DFT results

An oxygen-site vacancy adjacent to aluminum on the zirconium site in monoclinic O₂Zr (space group P2₁/c) (charge 0, spin 1/2, on the O site with 3 Zr at a mean 2.09 Å, about C1 symmetry, nucleus: Zr with 6 O at 2.04 to 2.29 Å, 3.45 Å from the atom with the most spin) was studied in PBEsol on HSE06 geometries (remark: hardly checked against measurements for such a metal; much of the isotropic part may be the PAW potential's error; the isotropic part is numerically unsure by about 3 MHz; the orbital term is left out, and may be large; the isotropic part lacks core polarization), where its isotropic hyperfine parameter a for zirconium-91 equals -53.1 MHz.